First-principles data

* hydroxylated α-cristobalite SiO2(101) (single silanols, 4.9 OH/nm²), band of the Si-O stretch of OH bonded to Si (mixed with the motion of the slab's own bonds; the highest in wavenumber of 3 such; one mode per cell) at the reacting site after the step O-H* + SiPh(OMe)3 → O-SiPh(OMe)2* + MeOH, supercell cross-section 1.6 nm²: DFT-PBEsol (remark: not checked against measurements; another conformer than in r2SCAN+rVV10; the product may have lower forms; rough, from few k-points) IR intensity per cell summed over both in-plane directions 40 km/mol
* the gas-phase dissociative ionization e⁻ + SiF3(iPr-amd) → SiF3 + iPr-amd⁺ (rearranged) + 2 e⁻, iPr-amd: N,N'-diisopropylacetamidinato: B2GP-PLYP-D3(BJ)//ωB97X-D3(BJ) (remark: not checked against measurements) thermodynamic threshold (T = 0 K) 10.22 eV
* Pb-substituted rutile TiO2 with interstitial hydrogen (16-f.u. supercell, 1 Pb_Ti, 2 H_i), most stable configuration found, fully relaxed cell, P1 symmetry: DFT-PBEsol (remark: not checked against measurements; the rutile cell can't hold a distortion that may lower it) calculated E_g 0.99 eV
* GaP, substitutional silver impurity at the gallium site, net spin moment: 2 μB for charge 0, 1 μB for charge -1: DD-r2SCAN (remark: the spin is unsure) (0/−) level relative to the valence band maximum 0.52 eV, (0/−) level's depth below the conduction band minimum 1.83 eV
* WSi2 (I4/mmm), chlorine hopping between interstitial positions: DFT-r2SCAN (remark: not checked against measurements) energy barrier to diffusion parallel to the (001) plane uncorrected for zero-point vibrations 1.55 eV, zero-point-corrected activation energy for migration in the (001) plane 1.53 eV
* a-InGaO (In:Ga = 2:1), O atom (bonded to 3 In; 2.86 Å from the defect) at an O vacancy (charge +2; the missing O was bonded to 2 In and 1 Ga; nearest metals Ga at 2.0 Å, In at 2.2 Å, In at 2.6 Å, In at 3.0 Å and Ga at 3.4 Å): DFT-r2SCAN (remark: not checked against measurements; a learned potential made the glass; without the cell's charged background, about 0.2 eV higher per unit of positive charge; with the core hole its sign may differ) O 1s binding energy shift without final-state effects, relative to the O average in the defect-free film -0.05 eV, ΔE_B(O 1s, initial state) with respect to the same site in the defect-free cell 0.19 eV
* a-GaZnO (Ga:Zn = 2:1), H atom (neighbours Zn at 1.63 Å (which has 3 O), Ga at 1.79 Å (4 O); nearest O at 2.39 and 2.60 Å) at an O vacancy holding one H (charge +1; as H on metal; the missing O was bonded to 2 Ga and 2 Zn; nearest metals Zn at 1.9 Å, Ga at 1.9 Å, Zn at 2.4 Å, Ga at 2.4 Å and Zn at 3.4 Å): LAK on r2SCAN geometries (remark: such values missed their lab check, which had only other elements; a learned potential made the glass) ²H C_Q 0.073 MHz, EFG asymmetry parameter η 0.31
* heavily Al-doped diamond (Fd-3m, doping concentration 5.5 × 10²¹ cm⁻³, 3.12% of C lattice sites), neutral dopants on a regular lattice, r2SCAN cell of the dopant-free crystal, SOC off: HSE06 on r2SCAN geometries (remark: not checked against measurements) calculated band gap E_g of the undoped host 5.296 eV
* the gas-phase ion-pair formation e⁻ + MoO2(NMe2)2 → MoO2(NMe2)⁻ + NMe2⁺ (rearranged) + e⁻: B2GP-PLYP-D3(BJ)//ωB97X-D3(BJ) (remark: not checked against measurements) thermodynamic threshold (T = 0 K) 7.85 eV
* a-InGaO (In:Ga = 1:2), In atom (bonded to 6 O at 2.11 to 2.29 Å) (the higher in coupling of 2 such), no defects, quench #5: HSE06 on r2SCAN geometries (remark: such values missed their lab check, which had only other elements; a learned potential made the glass) ¹¹⁵In quadrupolar coupling constant C_Q 213 MHz
* clean Cu(111), C atom (bonded to 3 H and Al) of intact adsorbed AlMe, surface concentration Γ = 1.14 nm⁻²: PBEsol ΔSCF on r2SCAN+rVV10 geometries (remark: its lab check passed, but had no case like this; the hole is probably overscreened in this small cell) binding energy of the C 1s photoemission line (zero at the Fermi level, calibrated using one measured line) 283.77 eV
* HfO2 (Pca21), pair made of a substitutional zirconium impurity at the hafnium site and a substitutional zirconium impurity at the hafnium site, charge -1, spin 1/2, about C1 symmetry, nucleus: O with 1 Hf at 2.03 Å and 2 Zr at 2.08 to 2.12 Å, 2.12 Å from the atom with the most spin: DD-PBE0 on HSE06 geometries (remark: the electron may be partly the host's own) isotropic ¹⁷O HFCC 4.31 MHz, ¹⁷O anisotropic hfi parameter (A∥ − a)/2 -1.60 MHz, ¹⁷O C_Q 1.36 MHz, net spin within the atom's Voronoi cell 0.034 electrons
* GaAs, substitutional tungsten impurity at the gallium site, charge +1, spin 1, about Td symmetry, nucleus: W with 4 As at 2.46 Å, part of the defect and with the most spin: PBEsol on HSE06 geometries net spin within the atom's Voronoi cell 1.413 electrons
* cuprite Cu2O, pair made of a substitutional magnesium impurity at the copper site and a substitutional sodium impurity at the copper site, charge +1, atom: Cu with 2 O at 1.98 to 1.99 Å, 1 Cu at 2.37 Å and 1 Na at 2.57 Å, 2.6 Å from the defect: DFT-r2SCAN ground-state q_Bader(Cu) 0.46 e, Δq_Bader(Cu) relative to the pristine bulk -0.09 e
* Si2H6 adsorbed on Si-terminated TaSi2(10-12) precovered with 15.7 F per nm², cell cross-section 1.53 nm^2: r2SCAN+rVV10//rev-vdW-DF2 (remark: the same calculation in rev-vdW-DF2 missed its lab check on clean surfaces; the surface itself rearranges; the layer rearranges into a lower form than its reference; it may split as it lands; an adsorbate has partly split; the layer has a lower arrangement that the search missed; the search may have missed a lower arrangement of the layer; may include a further rebuilding of the surface; it binds differently on the clean surface) weakening of adsorption relative to the clean surface (positive if weaker) 1.10 eV
* gas-phase oxidative addition Pt(acac)2 + CH3CH2I → Pt(C2H5)(acac)2I, acac: acetylacetonate: ωB97X-D3(BJ) C···I distance for the cleaved bond in the product 3.29 Å, Mayer bond order of the broken C-I bond in the product 0.04, Pt-C distance in the product (new bond) 2.04 Å, Pt-C Mayer BO (bond formed, product) 0.95, Pt-I distance in the product (new bond) 2.56 Å, Pt-I Mayer BO (bond formed, product) 0.91